Simulation summary

According to r²SCAN+U, FeIn3Ti2O10 in P2_1 has a ρ_calc of 5.96 g cm⁻³ and a ΔE vs. competing phases of 11 meV/atom. According to r²SCAN, a SrMg4Sn2(221) slab in P4_2/mnm has a surface formation energy of 0.66 J/m². According to r²SCANh, Sn2Nb2O7 in C2/m has a net magnetic moment μ of 0.00 μ_B/atom. According to r²SCAN, Ba2La2MgTi3O12 in R-3m has a net magnetic moment μ of 0.00 μ_B/atom. According to HSE06+D3, K2ZrI6 in R-3 has a net magnetic moment μ of 0.00 μ_B/atom. According to HSE06, of the electrons alone, at long wavelengths, LaY3O6 in Ia-3 has a refr. index of 1.901 and a Δn of 0.000. According to r²SCAN+rVV10, a Hg2TeS(10-10) slab in P3m1 has a surface formation energy of 0.20 J/m². At the r²SCAN level, PdCuZn3 in Pnma shows a shear modulus of 42 GPa and a tensile modulus of 114 GPa.